Q: What does PBEsol give for an Ag atom occupying an Ir lattice site (Ag_Ir) (next to 8 Cu, 2 Ir and 2 Pt) in Ir3PtCu4 (C2/m) (Ag doping level: 16.7%)?
A: The average DOS within approximately ±0.4 eV of the Fermi level is 0.904 states/eV per atom.

Task: estimate the GW (G0W0@r2SCAN) result for a neutral N interstitial in Ga4NPAs2 (P-4m2) (32-atom cell).
Answer: calculated max. energy gap near E_F 0.733 eV and calculated E_LUMO − E_HOMO 0.733 eV

Task: estimate the PET-OMat-S (machine-learned potential) result for Ta3NbMo2 (P4/mmm).
Answer: lowest Γ-point phonon frequency excluding acoustic modes (imaginary reported as negative) 60.98 cm-1

Q: What does r²SCAN give for an Ag atom occupying a Cu lattice site (Ag_Cu) in Cu2NiZnTe4 (I-42m) (1/8 substitution)?
A: The substitution energy E_sub is 0.2 eV.

Task: estimate the HSE06 result for the (101) face of NiCuIn4 (P4/mmm) (7.1 Å thick layer).
Answer: workfunction 4.1 eV

Q: What does r²SCAN give for Zr substituting for Ta in TiTaGe (I4/mmm) (1 in 10)?
A: The lattice parameter a is 3.801 angstrom, the lattice constant c is 14.25 angstrom, the ⟨d_NN⟩ (dopant site, 12-fold coordination) is 2.892 angstrom and the volume change per atom is 0.809 %.

Q: What does PBEsol give for the (11-20) surface of InAlSbAs (P3m1) (13.0 Å film)?
A: The E_vac − E_CBM is 4.1 eV.

Task: estimate the N12 result for a Ga atom occupying a Ge lattice site (Ga_Ge) (next to 6 Co and 3 Ti) in TiCoGe (P31m) (1/9 substitution).
Answer: average DOS within approximately ±0.4 eV of the Fermi level 0.824 states/eV per atom, spin polarisation of the electronic states near the Fermi level 1.02 %, total magnetic moment per cell 0.508 μB and highest spin magnetic moment among all atomic sites 0.067 μB

Q: What does HSE12s+SOC give for the (110) surface of Ni2CuSb (Fm-3m) (6.3 Å film)?
A: The calculated band gap E_g is 0.0 eV.

Q: What does r²SCAN give for the (110) face of CdSn4Te5 (I4/mmm) (9.4 Å thick layer)?
A: The mean NN distance is 3.013 angstrom, the vertical distance between the film's topmost and bottommost nuclei is 6.332 angstrom and the minimum atomic pair distance r_min is 2.907 angstrom.

Q: What does r2SCAN+rVV10 give for Ti2Mo2SeTe7 (P3m1)?
A: The average DOS within approximately ±0.4 eV of the Fermi level is 0.308 states/eV per atom.

Task: estimate the PBEsol result for the (010) face of Hf2TiMoN2 (Amm2) (3.7 Å thick layer).
Answer: surface formation energy 2.8 J m⁻²

Q: What does r2SCAN+SOC give for the (110) surface of Pd5Ag (P4/mmm) (11.7 Å film) (remark: doubtful)?
A: The average DOS within approximately ±0.2 eV of the Fermi level is 1.504 states/eV per atom.

Q: What does r²SCAN give for a neutral Cu-on-Pd antisite defect (Cu_Pd) (next to 6 Cu, 3 In and 3 Pd) in Pd4Cu3In2 (C2/m) (36-atom supercell)?
A: The mean radial shift ⟨Δr⟩ of the defect's first neighbours (negative if inward) is -0.033 angstrom and the largest host-atom relaxation distance is 0.078 angstrom.

Task: estimate the OFR2 result for a neutral O vacancy (V_O) in SrW4O12 (Im-3m) (pure-element reservoirs, 34-atom supercell) (remark: doubtful: it includes the strain energy of another functional's geometry).
Answer: defect formation enthalpy ΔH_f 5.6 eV

Q: What does r2SCAN+D3(BJ) give for Ba6Os2N6O (R-3)?
A: The formation energy per atom is -1.0 eV per atom.